Simulation summary

We ran PBE on V2W5N7 in Amm2 and found that its heat of formation is -0.4 eV atom⁻¹. We ran PBEsol on GdBi2O4I in P4/mmm (under an applied pressure of 6 GPa) and found that its calculated energy band gap is 1.1 eV. When IrPdSi2 in Pmm2 is calculated with PBE, the bulk modulus K is 191 GPa. When TaAl in P4/mmm (-1% uniaxial strain along [001]) is calculated with rSCAN, the calculated energy band gap is 0.0 eV. In experiments on unstrained TaAl (phase not stated), the band gap is 0 eV (metallic, no gap). When La2YLuO6 in Pm ((100)-plane biaxial strain: +0.8%) is calculated with PBE, the longest Lu bond length in the first coordination shell is 2.699 angstrom and the (100) out-of-plane strain is -0.852 %. We ran PBEsol on BiTiO3 in R3m (at 2.5 GPa) and found that its a-axis lattice constant is 5.540 angstrom, its unit-cell edge length c is 6.837 angstrom, its calculated density is 8.357 g/cc, its average distance from each atom to its closest neighbor is 2.039 angstrom and its average nearest-neighbor distance at the 6-coordinate Ti site is 1.967 angstrom. We ran PBEsol on MgZnO2 in R-3m (remark: doubtful: it includes the strain energy of another functional's geometry) and found that its E_rel vs. Cmmm (form 1) is -28.40 meV atom⁻¹. When InAu3O2 in Pmma is calculated with TPSS (remark: doubtful: it includes the strain energy of another functional's geometry), the heat of formation is 0.0 eV atom⁻¹.